Simulation summary

Within PBEsol, the Ti-Ag-Au compound Ti3Ag3Au (#63) (Cmcm order with 44% unlike pairs) is found to have a calculated E_gap of 0.00 eV.
hafnium monosilicide (#194) was studied in rSCAN, where its density of states N(E) averaged over approximately EF ± 0.2 eV equals 0.159 states/eV per atom and its mean magnitude of the group velocity on the Fermi surface equals 4.759 10⁵ m/s.